Simulation summary

PET-OMat-S (machine-learned potential) gives SnPbTe2 (R-3m, rhombohedral) a formation enthalpy of -0.35 eV atom⁻¹.

PET-MAD-S 1.6 (machine-learned potential) gives ordered Hf0.5Ti1.5N (Pmn2_1, orthorhombic) a formation enthalpy of -1.44 eV atom⁻¹.